Formula, Symmetry, System, Theory, Remark, Result
InGaZnO4, P2/m, "Pt on Ga's site, Ga and Zn ordered in rows, charge +2, spin 1/2, about C1 symmetry, nucleus: Ga with 5 O at 1.85 to 2.17 Å, 3.42 Å from the atom with the most spin", hybrid DFT (HSE06), -, ⁶⁹Ga nuclear quadrupole coupling eQV_zz/h 22.4 MHz; EFG asymmetry parameter η 0.89; integrated spin magnetization in the atom's Voronoi volume 0.008 electrons; local s-channel spin population (PAW-sphere projection) 0.001 electrons; spin-up minus spin-down p occupation in the atom's PAW sphere 0.006 electrons; d-projected spin magnetization within the atom's PAW sphere 0.005 electrons
wurtzite GaN, P63mc, "Si on Ga's site next to a vacancy of Ga, charge 0, spin 1, about C1 symmetry, nucleus: Ga with 4 N at 1.92 to 1.95 Å, 1.92 Å from the atom with the most spin", PBEsol on HSE06 geometries, the ground state is unsure, ⁶⁹Ga nuclear quadrupole coupling eQV_zz/h 10.9 MHz; integrated spin magnetization in the atom's Voronoi volume -0.003 electrons
monoclinic gallium(III) oxide, -, "pair made of a missing gallium atom and substitutional nitrogen on the oxygen site, charge +3, spin 1/2, on the Ga site with 4 O at a mean 1.84 Å and the O site with 3 Ga at a mean 1.91 Å, about Cs symmetry, nucleus: Ga with 5 O at 1.89 to 2.04 Å, 3.22 Å from the atom with the most spin", DD-PBE0 on HSE06 geometries, -, ⁶⁹Ga nuclear quadrupole coupling eQV_zz/h 17.0 MHz; integrated spin magnetization in the atom's Voronoi volume 0.003 electrons